Calculated properties

| Compound | System | Functional | Remark | Result |
|---|---|---|---|---|
| the reaction O3* → O2* + O* on Ru(0001) precovered with 2.0 CH2CHCHCH2 per nm² | 1.02 nm² cell | r2SCAN+rVV10//rev-vdW-DF2 | the same calculation in rev-vdW-DF2 missed its lab check on clean surfaces' barriers; no saddle, as the path falls straight to the products; a reactant or product has no intact minimum; further bonds break past the saddle | E$_{max}$ of the proposed path vs. gas-phase reactant -4.09 eV |
| Ge-I | point defect Nb$_{\mathrm{Ge}}$, at the measured lattice, charge -1, spin 1, about Td symmetry, nucleus: Nb with 4 Ge at 2.53 Å, part of the defect and with the most spin | PBEsol on HSE06 geometries | transition-metal guests' couplings missed their lab check; the orbital term is left out, and may be large | dipolar ⁹³Nb hyperfine coupling T (A∥ = A$_{iso}$ + 2T) 0.00 MHz |
| amorphous In-Ga-Zn oxide (In:Ga:Zn = 3:2:1) | Zn atom (bonded to 3 O; to 4 O without the defect; 1.86 Å from the defect) at an O vacancy (charge 0; the missing O was bonded to 1 In, 1 Ga and 2 Zn; nearest metals In at 1.7 Å, Zn at 1.9 Å, Zn at 2.2 Å, Ga at 2.6 Å and In at 3.6 Å) | r2SCAN meta-GGA | such values missed their lab check; a learned potential made the glass; includes a lasting rearrangement of the glass | ⁶⁷Zn NMR quadrupolar coupling parameter C_Q 20.6 MHz; electric field gradient asymmetry parameter 0.71 |
| bare Al(111) | ordered monolayer of the thiol C6HF5S (R-SH → RS* + ½ H2, R = pentafluorophenyl), 4.15 molecules per nm², 2 per cell | BEEF-vdW on rev-vdW-DF2 geometries | not checked against measurements; a thicker slab binds a little more weakly | monolayer formation energy per molecule from the uncoated substrate and the vapor (negative values favorable) -1.15 eV |
| zinc-blende ZnSe | point defect H$_{\mathrm{i}}$, charge +1, atom: Se with 1 H at 1.48 Å and 3 Zn at 2.53 Å, 1.5 Å from the defect | HSE06 ΔSCF on r2SCAN geometries | such values missed their lab check, which had only other elements | E$_{B}$(Se 3d) − E$_{B}$(Se 3d, perfect crystal) 1.51 eV |
| monoclinic Ga$_{2}$O$_{3}$ | nearest-neighbor Zn$_{\mathrm{Ga}}$–N$_{\mathrm{O}}$ pair, charge +3, spin 1/2, on the Ga site with 4 O at a mean 1.84 Å and the O site with 3 Ga at a mean 1.91 Å, about Cs symmetry, nucleus: Ga with 6 O at 1.86 to 2.25 Å, 2.62 Å from the atom with the most spin | PBEsol on HSE06 geometries | - | net unpaired spin inside the atomic Voronoi polyhedron 0.009 electrons |
| interstitial H near the interface of Al2SiO5 on GaN(0001) | 3.9 Å into the GaN from interface 1, the Ga face, (0001), of GaN against Al2SiO5, bonded to 1 N at charge +1, bonded to 3 Ga at charge -1 | HSE06 hybrid DFT | one site in one model; a metastable level; the H stays a proton, with its electrons on the stack's own atoms; its depth differs with its charge; this method missed its lab check | 0/-1 trap level above the GaN valence band edge 2.16 eV; conduction band minimum of GaN minus the (0/-1) charge transition level 1.05 eV; (0/-1) charge transition level above the VBM of amorphous Al$_{2}$SiO$_{5}$ 2.94 eV; E$_{C}$ − E$_{t}$ (0/-1, a-Al$_{2}$SiO$_{5}$) 2.77 eV |
| Zr grain-boundary diffusion in fcc Cu along the Σ5 (310)[001] symmetric tilt boundary | - | DFT (PBEsol) | the same calculation in r2SCAN missed its lab check | Zr–V pair migration energy along [001] (Cu sites) 1.79 eV; Zr–V pair migration energy along [1-30] (Cu sites) 2.13 eV; barrier to zirconium migration by an interstitial or interstitialcy mechanism along [1-30] 2.09 eV |